Simulation summary

Within r2SCAN+rVV10, a loss peak (mostly the Sn-H stretch of SnH bonded to three Si) in the infrared difference spectrum (after less before, reacting groups only, field normal to the surface, 20 cm-1 line width) of the step Cl* + H* → HCl(g) (at neighbouring atoms of two dimers in one row (Si-Cl and Sn-H)) on otherwise adsorbate-free Si(001)(2×1) (2.4 nm² supercell) (remark: the product may have lower forms) is found to have a harmonic frequency ω of 1865 cm⁻¹.
Within LAK on r2SCAN geometries, an H atom (of a hydroxyl; nearest O at 0.986 and 1.79 Å; its O has Zn at 1.94 Å (which has 4 O), In at 2.14 Å (6 O), Zn at 2.14 Å (5 O)) at interstitial H (charge +1; as a hydroxyl; nearest metals In at 2.4 Å, Zn at 2.5 Å, Zn at 2.6 Å, In at 2.6 Å and Ga at 2.7 Å) in amorphous InGaZnO$_4$ (remark: such values missed their lab check, which had only other elements; a learned potential made the glass) is found to have a NQCC C_Q for ²H of 0.226 MHz and an electric-field-gradient (EFG) asymmetry η of 0.09.
the gas-phase dissociative ionization e⁻ + Ta(NtBu)(NEt2) → Ta(NtBu) + NEt2⁺ (rearranged) + 2 e⁻ was studied in ωB97M-V//ωB97X-D3(BJ) (remark: not checked against measurements), where its thermodynamic energy threshold E$_{thr}$ at 0 K equals 8.76 eV.
pseudomorphic Pd on Zr(0001) was studied in rev-vdW-DF2 (remark: the same calculation in r2SCAN+rVV10 missed its lab check on wetting), where its formation energy per atom of monolayer 1 relative to the unstrained bulk metal (negative = wetting) equals -1.04 eV, its energy cost per atom of growing monolayer 2 from strain-free bulk metal equals 0.65 eV, its energy cost per atom of growing monolayer 3 from strain-free bulk metal equals 0.34 eV, its γ(1 ML/substrate) − γ(bare substrate), with μ$_{metal}$ = E$_{bulk}$ equals -1.87 J m⁻², its adsorption energy per atom of the first monolayer, free-atom reference (positive = exothermic) equals 5.06 eV and its energy of the substrate-capped first monolayer relative to the uncapped overlayer, per film atom equals 0.39 eV.
Within harmonic transition-state theory on r2SCAN+rVV10//rev-vdW-DF2, the H-transfer step from adsorbed C$_2$H$_5$ to the Mo(321) surface, C$_2$H$_5$* → C$_2$H$_4$* + H* (remark: the same calculation in rev-vdW-DF2 missed its lab check on barriers) is found to have a log10 of the rate constant of the forward reaction in s⁻¹ at 200 °C of 11.9, a log10 of the rate constant of the forward reaction in s⁻¹ at 300 °C of 12.1, a log10 of the rate constant of the forward reaction in s⁻¹ at 400 °C of 12.3 and a common logarithm of the rate constant of the back reaction in s⁻¹ per site, at 300 °C and unit coverages of 7.2.
Within HSE06 (relaxed in HSE06), hydrogen interstitial (H_i) in a-In-Ga-Zn-O with In:Ga:Zn = 2:1:1 (remark: a learned potential made the glass; not checked against measurements; only 8 of 32 sites gave a value; in r2SCAN it would probably ionise first at some sites; a larger cell would probably lower r2SCAN's barrier at most sites) is found to have a standard deviation over sites of the lowest single-hop barrier, charge -1, from H on metal to a hydroxyl of 0.34 eV.
The reaction Si-CH3 + H2O → Si-OH + CH4 of one molecule with one Si-CH3 bond in amorphous SiC:H dielectric whose H atomic fraction is 42% (represented by Si$_{40}$C$_{44}$H$_{60}$) (attack at Si in 4-fold C coordination, breaking a typical 1.88 Å bond to C, which has 3 H and 1 Si nearest neighbors and bond angles of 106°, 108° and 120° with that bond) was studied in r2SCAN+rVV10 (remark: barely checked against measurements; the glass is a bond-switching model; probably about 0.2 eV too low, to judge by coupled cluster on molecules), where its energy of the activated complex relative to the free gas and the bare glass equals 2.17 eV and its activation energy relative to the molecule's lowest-energy state next to the bond equals 2.46 eV.
The band of the O-C stretch of CH3 bonded to O (mixed with the Hf-O stretch of O bonded to C and Hf; the highest in wavenumber of 3 such; one mode per cell) at the reacting site after the step O-H* + Hf(OMe)4 → O-Hf(OMe)3* + MeOH on (101)-oriented alpha-cristobalite SiO$_2$ with 4.9 Q3 Si-OH surface sites per nm² (1.6 nm² supercell) was studied in rev-vdW-DF2 (remark: not checked against measurements; the product may have lower forms), where its absolute IR intensity A per cell (E-field perpendicular to the surface) equals 160 km/mol.
Within RPBE//rev-vdW-DF2, SiI2CH2CHCH2 adsorbed on Si-terminated MnP-type RhSi(011) (axes b < a < c) (remark: the same calculation in rev-vdW-DF2 missed its lab check; some starts fell apart, so it may be short-lived) is found to have a reaction energy of formation from gaseous CH$_4$, SiH$_4$, HI and H$_2$ of 1.31 eV.
Within r2SCAN ΔSCF on r2SCAN+rVV10 geometries, a surface Al atom (bonded to 8 Al, and to Si of the adsorbate; level with the adsorbate-free surface's top heavy atom) beside the adsorbed product of the step SiMe3* → SiMe2* + Me* (earlier: SiMe3(NMe2) dissociates at its bond to NMe2) on pristine aluminum (111) substrate (coverage = 0.91/nm2) (remark: its lab check passed, but had no case like this; the product may have lower forms) is found to have an Al 2p3/2 binding energy (referenced to the Fermi level, calibrated to one measured line) of 72.63 eV, an Al 2p3/2 relative binding energy (substrate line set to zero) of -0.02 eV, a ΔBE_initial(Al 2p3/2) vs. substrate peak of 0.04 eV and an Al 2p3/2 core-level shift from the substrate line (final-state part only) of -0.06 eV.
the reaction CH2C(CH)NCH* → CHC(CH)NCH* + H* on Si-terminated CoSi2(111) was studied in RPBE//rev-vdW-DF2 (remark: not checked against measurements), where its reaction energy at infinite separation of the adsorbed species equals 0.45 eV.
gaseous Ti(OH)⁺ (triplet, cation of: hydroxotitanium) was studied in ωB97X-D3(BJ), where its Ti partial atomic charge (Hirshfeld) equals 1.12 e, its sum of Hirshfeld atomic charges over the OH ligand equals -0.12 e, its spin population (Hirshfeld) of the titanium atom equals 1.98 and its Hirshfeld spin on the coordinated OH group equals 0.02.
Within PBE0-D3(BJ)//ωB97X-D3(BJ), the complex formed between MoCl$_5$ and Si(OCH$_3$)(OSiH$_3$)$_3$ in the gas phase before they react to yield Mo(CH$_3$O)Cl$_4$ and SiCl(OSiH$_3$)$_3$ (doublet; second reactant: a molecular model of a methoxy group; surface modeled: silica) (remark: not checked against measurements) is found to have an enthalpy at 298 K with respect to the infinitely separated reactants of -61.6 kJ mol⁻¹.
Within transition-state theory on rev-vdW-DF2//r2SCAN+rVV10, the reaction [C2H6N]* + Mo(C6H6)2 → [C2H6N]Mo(C6H6)* + C6H6 at a full inhibitor layer of bis(dimethylamino)dimethylsilane (bound by SiMe2(NMe2)2 → SiC4H12N* + C2H6N*; 1.1 per nm²), less one molecule per cell, on bare TiN(100) (1.78 nm² cell, gas at 10 Pa) (remark: not checked against measurements; from a constrained structure, not a true saddle; its electronic state is in doubt; with estimated vibrations) is found to have a log10 of the rate constant from the adsorbed state in s⁻¹ at 250 °C of -9.1.
Within CCSD(T)//ωB97X-D3(BJ), the gas-phase dissociative electron attachment e⁻ + ScMe2 → ScMe⁻ + CH3 (remark: not checked against measurements) is found to have a thermodynamic energy threshold E$_{thr}$ at 0 K of 1.95 eV.
the Si-terminated (210) surface of TiSi (indexed with b < c < a) with a layer of adsorbed Cl atoms (0.97 nm² surface supercell) was studied in r2SCAN+rVV10//rev-vdW-DF2 (remark: not checked against measurements; at best metastable in rev-vdW-DF2; may be far too high, as forms that rebuild the surface were set aside), where its average formation energy per adsorbate at a coverage of 13.3 nm⁻², relative to gas-phase Cl$_2$ equals -1.41 eV.
Within HSE06-D3(BJ)//r2SCAN+rVV10 with a ωB97M-V cluster correction, the etch step H(g) → H (on its neighbour Si), with the surface's Ge-Si parted (the first reaction of H• near the Ge-Si dimer bond of (*Si)2(*SiH)GeH) on Si0.5Ge0.5(100)-(2×1), with one H on each dimer atom (at a site where one Si atom starts bonded to H at 1.49, Ge at 2.38, Ge at 2.39, Ge at 2.44 Å, 1.22 nm² cell) (remark: not checked against measurements; one random arrangement of the alloy) is found to have a product energy with respect to the separated reactants of -1.23 eV.
Within transition-state theory on rev-vdW-DF2//r2SCAN+rVV10, the reaction SiH3(NiPr2) → SiH2(NiPr2)* + H* (SiH3(NiPr2) = (diisopropylamino)silane) at a full inhibitor layer of butanethiol (bound by BuSH → C4H9* + S* + ½ H2; 2.7 per nm²) on bare W(110) (1.48 nm² cell, gas at 10 Pa) (remark: not checked against measurements; a higher saddle may lie on the way; the inhibitors move aside, over an unknown barrier; with estimated vibrations) is found to have an Arrhenius E$_a$ of the reaction from the adsorbed state at 250 °C of 0.06 eV, a log10 of the rate constant from the adsorbed state in s⁻¹ at 250 °C of 12.5, a log10 k$_r$ (reverse reaction, k$_r$ in s⁻¹) at 250 °C of 4.2 and a log10 of the fraction of impinging molecules that react at 250 °C of 0.0.
Within r2SCAN+rVV10, Ce-doped polar orthorhombic ZrO$_2$ (Pca2₁) with Ce on 25% of cation sites (mechanically free, single Zr$_{24}$Ce$_8$O$_{64}$ SQS, monodomain, long axis as 1, polarization as 3, sign of P taken from the fluorite reference) (remark: not checked against measurements; the polar phase is strongly distorted) is found to have a stiffness matrix element C44 of 70 GPa, a stiffness matrix element C55 of 62 GPa and a stiffness matrix element C66 of 89 GPa.
aqueous Si–N bond cleavage in Si(NH2)3-NHSi(OH)3 (Si3N4 cluster model) by H2O with the assistance of H3PO4 (3 further explicit waters, etchant at 1 mol/L, associative path) was studied in ωB97M-V/SMD//B3LYP-D4 (remark: this method missed its lab check), where its Gibbs free energy of association of the separated reactants into the reactant complex at 25 °C equals -21.8 kJ mol⁻¹, its G(TS1) − G(separated reactants) for Si–O formation at 25 °C equals 5.9 kJ mol⁻¹, its G(first intermediate, adduct) − G(separated reactants) at 25 °C equals -32.7 kJ mol⁻¹, its ΔG(IM2) relative to isolated reactants (adduct, T = 25 °C) equals -75.6 kJ mol⁻¹, its ΔG(TS3, 2 H transfers) vs. separated reactants at 25 °C equals -26.3 kJ mol⁻¹ and its relative Gibbs energy of intermediate 3 (adduct, 25 °C, separated reactants = 0) equals -53.0 kJ mol⁻¹.
Ta(NH$_2$)Br$_5$(ads) → Ta(NH)Br$_5$(ads) + H(ads) on ε-TaN(10$\bar{1}$1) (N termination) was studied in r2SCAN+rVV10//rev-vdW-DF2 (remark: this method puts whole depositions too far uphill), where its reaction energy at infinite separation of the adsorbed species equals -1.54 eV.
scandium dodecaboride (ScB$_{12}$) (space group Fm$\bar{3}$m) was studied in rev-vdW-DF2 (remark: not checked against measurements), where its ΔG$_f$(200 °C), harmonic approximation equals -0.241 eV per atom, its ΔG$_f$(300 °C), harmonic approximation equals -0.243 eV per atom and its ΔG$_f$(400 °C), harmonic approximation equals -0.245 eV per atom.
[Cu(C$_2$H$_6$O$_7$P$_2$)(H$_2$O)]⁻ in aqueous solution (distorted T-shaped, singlet, ligand bound by 2 phosphoryl O, protonated at alcohol O and phosphoryl O ×2; ligand, in any protonation state: 1-hydroxyethane-1,1-diphosphonate) was studied in ωB97M-V/SMD//B3LYP-D4 with no outer waters, where its q$_{IAO}$(Cu) equals 0.73 e, its intrinsic atomic orbital charge on the 1-hydroxyethane-1,1-diphosphonate ligand equals -1.82 e, its q$_{IAO}$(H2O ligand) equals 0.09 e and its IAO charge on the most positive H equals 0.440 e.
the dissociation of adsorbed SiCl2CH3 into adsorbed SiClCH3 and Cl on Ni(111) was studied in optB88-vdW//rev-vdW-DF2 (remark: the same calculation in rev-vdW-DF2 missed its lab check), where its E$_a$ from the adsorbed reactant equals 0.02 eV.